Hf8Mo4CN3 (P-3m1, No. 164) was studied in DFT-r2SCAN, where its density equals 12.43 g cm⁻³, its average nearest-neighbor distance ⟨dNN⟩ equals 2.424 Å, its cell parameter a equals 3.138 Å, its c lattice constant equals 29.23 Å and its average of the 3 shortest interatomic distances from the Hf site equals 2.259 Å.

Cr3AuZn2 (P-3m1, No. 164) was studied in DFT-PBEsol, where its density equals 9.133 g cm⁻³, its average nearest-neighbor distance ⟨dNN⟩ equals 2.635 Å, its cell parameter a equals 4.359 Å, its c lattice constant equals 5.345 Å and its average of the 14 shortest interatomic distances from the Cr site equals 2.848 Å.

Within DFT-PBEsol, GeO2 (P43212, No. 96) is found to have a density of 3.898 g cm⁻³, an average nearest-neighbor distance ⟨dNN⟩ of 1.753 Å, a cell parameter a of 4.981 Å, a c lattice constant of 7.185 Å and an average of the 4 shortest interatomic distances from the Ge site of 1.754 Å. Measurements on it find a = 4.99, c = 7.06 Å (α-cristobalite type). Measurements on GeO2 (phase not stated) find a density of 4.228 g/cm³ (298 K).

WMo3S8 (P-6m2, No. 187) was studied in rev-vdW-DF2, where its density equals 5.636 g cm⁻³, its average nearest-neighbor distance ⟨dNN⟩ equals 2.411 Å, its cell parameter a equals 3.168 Å, its c lattice constant equals 24.68 Å and its average of the 3 shortest interatomic distances from the S site equals 2.411 Å.